First-principles data

Q: What does r2SCAN meta-GGA give for Y3Rh2Ga (P4/mmm, #123)?
A: The Y 4d orbital occupancy per atom is 2.0, the Y 4d-band center vs. E_F (occupied states) is -2.35 eV, the Rh 4d orbital occupancy per atom is 8.4, the Rh 4d-band center vs. E_F (occupied states) is -2.44 eV, the Ga 4s orbital occupancy per atom is 1.2 and the Ga 4s-band center vs. E_F (occupied states) is -6.42 eV.